Compound, Symmetry, System, Theory, Remark, Typical spacing from one ruthenium atom to the closest other ruthenium atom [Å], Typical interatomic distance from ruthenium to the closest hafnium atom [Å], Typical interatomic distance from ruthenium to the closest nitrogen atom [Å], Typical spacing from one hafnium atom to the closest other hafnium atom [Å], Typical interatomic distance from hafnium to the closest nitrogen atom [Å], Typical spacing from one nitrogen atom to the closest other nitrogen atom [Å]
HfN, Fm-3m, "randomly placed Ru atoms on Hf sites, 12.0 per 100 lattice sites, or 24% of the Hf sites", PBEsol, not fully relaxed, 3.25, 2.85, 2.07, 3.07, 2.16, 2.97